First-principles data

[LDA] tetragonal SrIn₈ (I4/mmm), point defect Sr_In× (next to 11 In and 1 Sr), supercell of 27 atoms, under indium-rich conditions (remark: doubtful: it includes the strain energy of another functional's geometry): formation energy = 0.37 eV
[BEEF-vdW] orthorhombic Ta₂WMo₂ (Fmm2), point defect Ta_W×, 35-atom host supercell, chemical potentials taken from the elemental phases (remark: doubtful: it includes the strain energy of another functional's geometry): formation energy = -0.08 eV
[r2SCAN+rVV10] triclinic Au₅GaSn₄ (P1), point defect Sn_Au× (site 5 of 5), 30-atom host supercell, chemical potentials taken from the elemental phases (remark: doubtful: it includes the strain energy of another functional's geometry): formation energy = 0.56 eV
[PBEsol] Ca3Mg2Ag (P4/mmm), neutral Mg-on-Ag antisite, 24-atom cell, from the pure elements: formation energy = 0.56 eV
[HSE06] hexagonal ordered W₀.₇₅Mo₀.₂₅S₀.₅Se₁.₅ (P6̄m2), point defect Sᵢ×, 36-atom host supercell, chemical potentials taken from the elemental phases (remark: doubtful: it includes the strain energy of another functional's geometry): formation energy = 1.75 eV
[MACE-MPA-0 (machine-learned potential)] TaOI₂, point defect V_Ta× in a sheet, 32-atom host supercell, chemical potentials taken from the elemental phases: formation energy = 3.36 eV
[r²SCAN] monoclinic CaIrNi (C2/m), point defect V_Ir×, 36-atom host supercell, chemical potentials taken from the elemental phases: formation energy = 2.02 eV
[HSE06] triclinic SrAg₃Ga₉ (P1̄), point defect V_Ga× (site 4 of 5), 26-atom host supercell, chemical potentials taken from the elemental phases (remark: doubtful: it includes the strain energy of another functional's geometry): formation energy = -0.25 eV
[r²SCAN] Mg2TaAlB8 (P6/mmm), neutral Al vacancy, 48-atom cell, from the pure elements: formation energy = 2.17 eV
[r2SCAN+D3(BJ)] VF3 (Pm-3m), neutral V vacancy, 32-atom cell, F-rich: formation energy = -7.21 eV
[SevenNet-l3i5 (machine-learned potential)] orthorhombic ordered Sn₀.₂₅Ge₀.₅Si₀.₂₅O₂ (Cmmm), point defect Sn_Ge×, 24-atom host supercell, chemical potentials taken from the elemental phases: formation energy = 0.43 eV
[HSE06] Pb6S2Se3Te (P-3m1), neutral Se vacancy (site 1 of 2), 48-atom cell, from the pure elements: formation energy = 2.38 eV
[LDA] Sr3MgAl8 (R3m), neutral Mg vacancy, 48-atom cell, from the pure elements (remark: doubtful: it includes the strain energy of another functional's geometry): formation energy = 0.77 eV
[r²SCAN] hexagonal TiPtSi (P6₃mc), point defect V_Si×, 36-atom host supercell, chemical potentials taken from the elemental phases: formation energy = 2.96 eV
[r2SCAN+SOC] tetragonal SrMg₄Ge₃ (P4/mmm), point defect V_Ge× (5-fold site), 32-atom host supercell, chemical potentials taken from the elemental phases (remark: doubtful: it includes the strain energy of another functional's geometry): formation energy = 1.89 eV
[r2SCAN+rVV10] monoclinic Zr₃Ru₂Si₄ (C2/m), point defect Hᵢ×, 27-atom host supercell, chemical potentials taken from the elemental phases: formation energy = 0.17 eV
[MACE-MPA-0 (machine-learned potential)] orthorhombic Sr₄Zn₃Ga (Pmm2), point defect V_Zn× (site 3 of 3), 32-atom host supercell, chemical potentials taken from the elemental phases (remark: doubtful: it relaxed to a cell whose proportions differ from the given one's by over 8%): formation energy = 0.72 eV
[PBEsol] monoclinic CsGaSe₂ (C2), point defect V_Se× (4-fold site), 32-atom host supercell, chemical potentials taken from the elemental phases: formation energy = 2.25 eV
[PBEsol] monoclinic Ca₃Au₄Ge₂ (C2/m), point defect V_Ge×, 36-atom host supercell, chemical potentials taken from the elemental phases: formation energy = 1.40 eV
[r²SCAN] trigonal Sn₂Si₉C (P3m1), point defect Si_Sn× (next to 3 C and 1 Si), 36-atom host supercell, chemical potentials taken from the elemental phases: formation energy = 0.07 eV
[HSE06] cubic CaPd₃S₄ (Pm3̄n), point defect V_Pd×, 32-atom host supercell, chemical potentials taken from the elemental phases (remark: doubtful: it includes the strain energy of another functional's geometry): formation energy = 3.43 eV
[PET-MAD-S 1.6 (machine-learned potential)] Mg2Cu (Fddd), neutral Mg vacancy (site 1 of 2), 36-atom cell, Cu-rich: formation energy = 1.29 eV
[rev-vdW-DF2] tetragonal ordered Hf₀.₅Ti₀.₅NiCuGa (P4̄m2), point defect Hf_Cu×, 32-atom host supercell, chemical potentials taken from the elemental phases (remark: doubtful: it includes the strain energy of another functional's geometry): formation energy = 1.57 eV
[HSE06] cubic ordered Ba₀.₇₅Sr₀.₂₅Au (Im3̄m), point defect V_Au×, 32-atom host supercell, chemical potentials taken from the elemental phases (remark: doubtful: it includes the strain energy of another functional's geometry): formation energy = 1.15 eV
[PBEsol] HgZn5S3Se3 (Pm), neutral Se vacancy (site 2 of 3), 24-atom cell, from the pure elements: formation energy = 3.60 eV
[r²SCAN] orthorhombic CaW₂B₆ (Immm), point defect V_B× (3-fold site), 27-atom host supercell, chemical potentials taken from the elemental phases: formation energy = 2.72 eV
[MACE-MPA-0 (machine-learned potential)] tetragonal TiWCo₃Al₃ (P4̄m2), point defect W_Co× (next to 4 Al, 4 Co and 4 W), 32-atom host supercell, chemical potentials taken from the elemental phases: formation energy = 0.50 eV
[PBEsol] orthorhombic Ca₂GeP₂ (Cmc2₁), point defect Liᵢ×, 30-atom host supercell, chemical potentials taken from the elemental phases: formation energy = 0.08 eV
[PET-MAD-S 1.6 (machine-learned potential)] tetragonal LaRh₂B₂N (I4/mmm), point defect B_Rh×, 30-atom host supercell, chemical potentials taken from the elemental phases: formation energy = 2.82 eV
[HSE06] Pb6SSeTe4 (P1), neutral S interstitial, 36-atom cell, from the pure elements (remark: doubtful: it includes the strain energy of another functional's geometry): formation energy = 1.12 eV
[MACE-MPA-0 (machine-learned potential)] cubic TiNi₇ (Fm3̄m), point defect V_Ti×, supercell of 32 atoms, under titanium-rich conditions: formation energy = 2.66 eV
[SOGGA] orthorhombic barium zinc oxysulfide (BaZnOS) (Pca2₁), point defect V_S×, 32-atom host supercell, chemical potentials taken from the elemental phases (remark: doubtful: it includes the strain energy of another functional's geometry): formation energy = 3.41 eV